Computed values

otherwise H-covered Si(001)-2×1, reaction SiH3CH3(g) → SiH2CH3* + H* (dissociative adsorption; SiH2CH3 goes to the Ge atom and H to the Si atom) at the two atoms of one dimer (bare Si and bare Ge), 2.36 nm² cell
functional: r²SCAN+rVV10
length of the new Si-Ge bond in the product: 2.39 Å
length of the new H-Si bond in the product: 1.49 Å